orthorhombic Pt4Pd2Ge3 (space group Amm2, #38) by AM05 (remark: doubtful: it includes the strain energy of another functional's geometry) → formation enthalpy -0.41 eV/atom